Calculated properties

Q: What does the Bethe-Salpeter equation for an X-ray absorption spectrum (on r²SCAN's bands) give for PF3 in Pnma?
A: The P K-edge XANES first-peak cross section (BSE) is 1.25 Mb.

Q: What does the Bethe-Salpeter equation for an X-ray absorption spectrum (on r²SCAN's bands) give for PH2F3 in Imm2, #44?
A: The P K-edge XANES first-peak cross section (BSE) is 0.51 Mb.

Task: estimate the the Bethe-Salpeter equation for an X-ray absorption spectrum (on r²SCAN's bands) result for CuPt-ordered Ga2AsP in R3m.
Answer: P K-edge XANES first-peak cross section (BSE) 0.35 Mb